DFT results

r²SCAN+D3(BJ)-ATM run on AuK2AsS4 (space group P21/m, no. 11) finished: calculated largest eigenvalue gap in the neighborhood of the Fermi level = 1.199 eV, calculated HOMO-LUMO gap = 1.199 eV
TM run on C15 Co2Nb (space group Fd-3m, no. 227), magnesium dopant on a niobium site (Mg_Nb), on 1 of 8 sublattice sites (remark: doubtful: it includes the strain energy of another functional's geometry) finished: ΔE_sub = 1.14 eV
DFT-HSE06 run on Nb3Ti3Ge2Si(10-10) surface (space group P-62m, no. 189), slab thickness = 17.7 Å finished: calculated bandgap = 0.00 eV
GAM run on BaZn2Al (space group R-3m), (11-20) surface, 6.6 Å film finished: work function φ = 3.17 eV
DFT-HSE06 run on ZnCN2 (space group R-3m, no. 166) finished: lattice parameter a = 3.266 Å, c-axis lattice parameter = 13.99 Å, D_calc = 4.064 g/cm3, average nearest-neighbor distance ⟨d_NN⟩ = 1.463 Å, average nearest-neighbor distance around Zn (CN = 6) = 2.188 Å
DFT-r2SCAN run on Cu7Ag2(110) surface (space group Immm, no. 71), slab thickness = 8.4 Å finished: surface energy = 1.33 J m-2
AM05 run on B5N4P (space group I-4, no. 82) finished: calculated largest eigenvalue gap in the neighborhood of the Fermi level = 3.050 eV, calculated HOMO-LUMO gap = 3.050 eV
r²SCAN+D3(BJ)-ATM run on V(001) surface (space group Pm-3n, no. 223), slab thickness = 8.9 Å finished: work function φ = 4.33 eV [experiment: V (Im-3m): work function = 4.1 eV]
DFT (LDA) run on CuAsSe2, thin (100)-oriented layer, thickness: approx. 8 Å, indexing: ordered cell, substitution: Bi for outermost As finished: calculated minimum direct band gap = 0.564 eV
DFT-r2SCAN run on Ta3As (space group P1, no. 1), neutral arsenic monovacancy (V_As), 32 atoms per supercell finished: DOS within ~0.4 eV of E_F = 0.608 states/eV per atom
DFT-HSE06 run on Mo3S3Br (space group R-3), neutral Mo vacancy, 28-atom cell finished: DOS within ~0.4 eV of E_F = 0.248 states/eV per atom
GAM run on Ru5Mo2W (space group Fmm2, no. 42), neutral antisite tungsten on the ruthenium sublattice (W_Ru) (site 1 of 3), 32 atoms per supercell finished: DOS within ~0.4 eV of E_F = 0.974 states/eV per atom
r²SCAN+SOC run on Al5W (space group P6322, no. 182), magnesium dopant on a tungsten site (Mg_W), on 1 of 8 sublattice sites finished: DOS within ~0.4 eV of E_F = 0.255 states/eV per atom
DFT-r2SCAN run on Au4CuGa (space group Cmmm), (010) surface, 10.9 Å film finished: average nearest-neighbor distance ⟨d_NN⟩ = 2.677 Å, z_max − z_min of the slab's atomic positions = 8.806 Å, shortest interatomic contact = 2.660 Å
DFT-HSE06 run on IrIn2O6 (space group Pnnm), (100) surface, 10.0 Å film finished: DOS within ~0.2 eV of E_F = 0.212 states/eV per atom
r²SCAN+D3(BJ) run on In3As2P (space group Cmc21, no. 36) (remark: doubtful: it includes the strain energy of another functional's geometry) finished: formation energy = -0.36 eV per atom